| crystal | symmetry | functional | result |
|---|---|---|---|
| ordered Cs1.5K0.5Po | P-4m2 | r²SCAN shifted to the HSE06 gap + spin-orbit coupling | computed onset above band gap 0.41 eV; onset of direct absorption at 10 per μm 2.73 eV; direct absorption at 589 nm 2.6 per μm; efficiency of an ideal solar cell 0.5 μm thick by direct absorption 17.6 % |
| Fr2PbI2Cl2 | I4/mmm | r²SCAN + spin-orbit coupling | valence spin splitting 0.00 meV; valence spin splitting coefficient α 0.00 eV Å; conduction spin splitting 0.00 meV; conduction spin splitting coefficient α 0.00 eV Å |
| Y2CoNiZn | Imm2 | r2SCAN | states at the Fermi level 0.55 per eV per atom |
| PuZrF7 | P21 | r²SCAN+U | nearest neighbours (Zr–F) 2.00 Å; nearest neighbours (Pu–F) 2.28 Å |
| CaTi5O11 | Pnma | r2SCAN | bulk modulus 178 GPa |
| Ca2Ag3 | R-3m | r2SCAN | plasma frequency 4.79 eV; rms Fermi velocity 7.36 ×10⁵ m/s; resistivity times mean free path 16.6 ×10⁻¹⁶ Ω m²; lowest plasma frequency 4.70 eV; highest plasma frequency 4.98 eV; resistivity times mean free path along best axis 16.5 ×10⁻¹⁶ Ω m² |
| PbZnCo2F8 | P2/m | r²SCAN+U | nearest neighbours (Co–F) 2.01 Å; nearest neighbours (Zn–F) 2.02 Å; nearest neighbours (Pb–F) 2.37 Å |
| CaHPO3·H2O | P21/c | r²SCAN+rVV10 | electrons per atom (filled shells, H 1s) 0.6; band centre from the valence band top (filled shells, H 1s) -4.77 eV; electrons per atom (filled shells, P 3p) 1.5; band centre from the valence band top (filled shells, P 3p) -4.75 eV; electrons per atom (filled shells, O 2p) 5.1; band centre from the valence band top (filled shells, O 2p) -2.33 eV |
| La6Pt5Cu | P-1 | r2SCAN | mean Bader basin volume (La) 21.8 Å³; mean Bader basin volume (Pt) 29.5 Å³; mean Bader basin volume (Cu) 21.4 Å³ |
| Sc6Ni16Al7 | Fm-3m | r2SCAN | states at the Fermi level per eV per atom of its element (Sc 3d) 0.80; states at the Fermi level per eV per atom of its element (Ni 3d) 0.65; states at the Fermi level per eV per atom of its element (Al 3p) 0.51 |
| K2TiS3 | C2/c | r²SCAN+rVV10 | mean Bader basin volume (K) 21.7 Å³; mean Bader basin volume (Ti) 9.6 Å³; mean Bader basin volume (S) 34.2 Å³ |
| HfZr2Ni4As4 | Pm | HSE06 | computed band gap 0.00 eV |